Calculations on a (100) slab of TiNiSi2 (Pmmn) (5.8 Å film) with GGA-PBEsol yield a mean distance to the nearest neighbour of 2.332 Å, a distance between the film's outermost nuclei of 4.188 Å and a shortest distance between two atoms of 2.246 Å.
Calculations on W2MoSi6 (I4/mmm) with GGA-PBEsol yield a formation energy of -0.50 eV per atom.
With HSE06@PBE, we obtain for orthorhombic ZnSiN2 (Pna21) a calculated smallest direct gap of 4.943 eV.
With GGA-PBE, we obtain for a (11-20) slab of ferroelectric LiNbO3 (10.3 Å film) (remark: doubtful: it includes the strain energy of another functional's geometry) a surface energy of 1.01 J/m².
Experiment gives TiO2 (phase not stated) an electron affinity of 4.2 eV (approximate, solar cell photoanode). Calculations on the (001) surface of TiO2 (Pnma) (9.0 Å film) with SCAN yield an electron affinity of 3.91 eV.
Calculations on TaNb2C3 (Immm) with GGA-PBE yield a lattice constant a of 3.170 Å, a lattice constant b of 4.482 Å, a lattice constant c of 9.514 Å, a density of 9.896 g/cm³, a mean distance to the nearest neighbour of 2.233 Å and a shortest distance between two atoms of 2.225 Å.
With GGA-PBEsol, we obtain for a (11-20)-cut slab of CaMgSi (about 9 Å thick (on the ordered crystal's own axes), with Ag for the outermost Mg) a density of states within about 0.2 eV of the Fermi level of 0.429 states/eV per atom.
With r²SCAN, we obtain for ZnSnAsP (Cc) a lattice constant a of 8.141 Å, a lattice constant b of 8.143 Å and a lattice constant c of 7.059 Å.
Calculations on In2AlGaO6 (R3) with GGA-PBEsol yield a hole mass (harmonic mean over directions) of 1.605 m_e, a shear modulus (Hill average) of 86.64 GPa, a Young's modulus (Hill average) of 223.7 GPa, a highest zone-centre vibration of the computed cell of 652.4 cm⁻¹, an energy of mixing from InGaO3 and InAlO3 in the R3c structure of 3.814 meV/atom and a Poisson's ratio (Hill average) of 0.291.
With PBE+D3(BJ), we obtain for TaTiS2Se2 (C2/m) a volume of 19.7 Å³ per atom.
Calculations on the (0001) surface of C40 NbSi2 (P6222) (11.0 Å film) with RPBE (remark: doubtful: it includes the strain energy of another functional's geometry) yield a surface energy of 2.11 J/m².
With r²SCAN, we obtain for the (11-20) surface of LaY2LuO6 (P3m1) (5.5 Å film) an electron affinity of 1.12 eV.
Calculations on a (100) slab of MnPBr (Pca2_1) (5.8 Å film) with LDA (remark: not the ground state; doubtful) yield a density of states within about 0.2 eV of the Fermi level of 0.578 states/eV per atom and a spin polarisation near the Fermi level of -33.01 %.
Calculations on ZnZrO3 (R3c) with SevenNet-l3i5+D3(BJ) (machine-learned potential) yield a bulk modulus of 158 GPa.
With MACE-MPA-0 (machine-learned potential), we obtain for NaSbO2 (C2/c) a volume of 16.1 Å³ per atom.
With SevenNet-l3i5+D3(BJ) (machine-learned potential), we obtain for the (11-20) surface of ScIn2GaN4 (R-3m) (6.4 Å film) a surface energy of 1.64 J/m².
Calculations on HfMoO5 (Pmc2_1) with GGA-PBEsol (remark: doubtful) yield a hole mass (harmonic mean over directions) of 2.499 m_e.
Calculations on the (11-20) surface of ZnGeN2 (R3m) (4.8 Å film) with GGA-PBEsol yield a mean distance to the nearest neighbour of 1.825 Å, a distance between the film's outermost nuclei of 3.595 Å and a shortest distance between two atoms of 1.746 Å.
Calculations on Mg at the Ag position in chalcopyrite AgGaS2 (1 in 8) with LDA yield a lattice constant a of 5.590 Å, a lattice constant c of 10.64 Å, a mean distance from the doped site to its 4 nearest neighbours of 2.447 Å and a change in volume per atom of 1.280 %.
With LDA, we obtain for Cr at the Nb position in TaNbC2 (R-3m) (1 in 7) a substitution energy of 2.04 eV.
Calculations on a (100) slab of FeB-type TiSi (16.3 Å film) with r²SCAN yield a surface energy of 2.48 J/m².
Calculations on InGa3O6 (R3) with LDA (remark: doubtful: it includes the strain energy of another functional's geometry) yield an energy of mixing from In2O3 and Ga2O3 in the R-3c structure of 16.57 meV/atom.
Calculations on a 2D form of ZrTiSe4 (P2/m) (1 layer) with LDA (remark: doubtful) yield a density of states within about 0.2 eV of the Fermi level of 0.167 states/eV per atom.
With HSE06@PBE, we obtain for a (11-20) slab of NaLiCl2 (R-3m) (7.5 Å film) an ionization energy of 7.57 eV.